Crystal; Space group; System; Functional; Result
ordered Hf0.75Zr0.25Se1.5Te0.5; P2/m, no. 10; neutral interstitial hydrogen, 24 atoms per supercell; rev-vdW-DF2; D(E) averaged from about 0.4 eV below to about 0.4 eV above EF 0.200 states/eV per atom
zhangpeishanite (BaFCl); -; (100) facet, 10.9 Å slab; HSE06; computed minimum vertical band gap 6.008 eV